DFT results

Calculations on a neutral selenium-site vacancy in Sr4AcAsSe4 (space group #139) (Se-rich regime) with r²SCAN+rVV10 yield a formation enthalpy of 5.05 eV.
With r²SCAN+rVV10, we obtain for AgCuZnSnO4 (space group #82) a computed energy band gap of 0.00 eV.
With r²SCAN+rVV10, we obtain for Hg2Mo3IBr7 (space group #2) a crystallographic density Dx of 5.94 g/cc and a crystal binding energy relative to isolated atoms of 3.03 eV/atom.
With r²SCAN+rVV10, we obtain for the silver nickel vanadium oxide AgNiVO4 (space group #148) a volume of 13.2 Å³/atom.
With a fit to the RPA's screening (on r²SCAN's bands), we obtain for YInAl2O6 (space group Pmn21) a screening wave vector of 1.48 Å⁻¹.
Calculations on GaTiO3F (space group #83) with r2SCAN meta-GGA yield a volume of 12.7 Å³/atom.
With r2SCAN meta-GGA, we obtain for RbNaHo2O4 (space group P-6m2) (remark: 4f moments left out) a total magnetic moment per atom of 0.00 μB per atom.
Calculations on Rb2HfO2(O2) (space group #15) with r2SCAN meta-GGA yield a shear modulus of 19 GPa and an elastic modulus (E) of 51 GPa.